DFT results

[r²SCAN+rVV10] CuIn3As2Se2 (P-4m2, #115): formation enthalpy = -0.44 eV per atom
[DFT (r2SCAN)] GdThAs2 (R-3m, #166): formation enthalpy = -1.69 eV per atom